Computed values

[rev-vdW-DF2] solid Ba(C14H23)2(thf) (C14H23 has SMILES CC(C)c1cc(C(C)C)c(C(C)C)[cH-]1), molecular crystal, space group C2/c, 2 formula units per primitive cell, hypothetical packing copied from the Sr analogue: mean Ba-O bond length = 2.765 Å, mean Ba-C bond length = 2.997 Å, shortest intermolecular H-H contact = 2.15 Å, shortest intermolecular C-H contact = 2.77 Å, shortest intermolecular C-C contact = 3.64 Å